Calculated properties

When the NbOI₂ monolayer (NbOI₂ structure type) (at +4% strain along the halogen-bridged axis with the other axis held, uniform polarization reversal at fixed lattice) is calculated with HSE06 on r²SCAN+rVV10 geometries (remark: not checked against measurements; not at this method's own saddle), the ΔEsw is 27.37 meV per 8-atom cell.